First-principles data

B4C2SeS, sheet by DFT (PBE) (remark: doubtful) → ionization potential (IP) 4.13 eV
orthorhombic Ni3Fe(100) (space group #59), 4.0 Å thick by DFT (PBE) (remark: doubtful: it includes the strain energy of another functional's geometry) → surface energy σ 2.37 J m⁻²